DFT results

PET-OMat-S (machine-learned potential) run on TiTa₄Co₅ in P4/mmm, #123 (remark: without LO-TO splitting) finished: highest-frequency Γ mode without LO–TO splitting = 268 cm^-1
r²SCAN run on LiLaTi₂O₆ in R3, #146 finished: average volume per atom = 11.4 Å³/atom